Simulation summary

ZrV2S2Se4 [C2] was studied in HISS, where its magnetization M equals 0.24 μB per atom.

orthorhombic Mn₃HgS₃Te [Pmm2, orthorhombic] was studied in hybrid DFT (HSE06) (remark: not the ground state), where its magnetization M equals 1.88 μB per atom.

tetragonal yttrium cobalt phosphide YCo₂P₂ [I4/mmm, tetragonal] was studied in AM05, where its magnetization M equals 0.25 μB per atom.

monoclinic Ni₂AuCu intermetallic [C2/m, monoclinic] was studied in DFT (r2SCAN), where its magnetization M equals 0.31 μB per atom.

CoGa2Se4 [I-42m] (+1.5% biaxial strain in the (001) plane, other dimensions held) was studied in hybrid DFT (HSE06), where its magnetization M equals 0.00 μB per atom.

Pt8NiPd [P4/m] (-0.8% biaxial strain in the (001) plane) was studied in HSEsol, where its magnetization M equals 0.53 μB per atom.

orthorhombic LaMn₂Ge₂N [Cmmm, orthorhombic] (under biaxial strain of +1% in the (001) plane) was studied in HSE03, where its magnetization M equals 0.00 μB per atom.

cubic MnRhBi intermetallic [F4̄3m, cubic] was studied in mBEEF, where its magnetization M equals 1.33 μB per atom.

Within rev-vdW-DF2, hexagonal YMnPb intermetallic [P6₃/mmc, hexagonal] (in the ScMnPb lattice) is found to have a magnetization M of 0.93 μB per atom.

Within PBEsol+SOC, tetragonal MoMn₄ intermetallic [I4/m, tetragonal] (remark: doubtful) is found to have a magnetization M of 2.09 μB per atom.

tetragonal Pd₄NiAu intermetallic [P4/mmm, tetragonal] was studied in DFT (PBEsol) (remark: doubtful), where its magnetization M equals 0.31 μB per atom.

A15 vanadium-gallium (in the V₃Al lattice) was studied in hybrid DFT (HSE06) (remark: doubtful), where its magnetization M equals 0.50 μB per atom.